Computed values

1. silicon-I, Sb-Sn pair (Sb_Si–Sn_Si), charge +1, atom: Sn with 3 Si at 2.52 Å and 1 Sb at 2.74 Å, part of the defect: PBEsol ΔSCF on r2SCAN geometries (remark: such values missed their lab check, which had only other elements; one k-point can split like atoms by about 0.3 eV) Sn 3d core-level binding energy shift relative to substitutional Sn on the Si site in charge state 0 0.53 eV
2. gas-phase EI fragmentation VO(NH2)2 + e⁻ → [V(NH2)2]⁺ + O + 2e⁻: PBE0-D3(BJ)//ωB97X-D3(BJ) (remark: not checked against measurements) 0 K thermochemical threshold energy 13.26 eV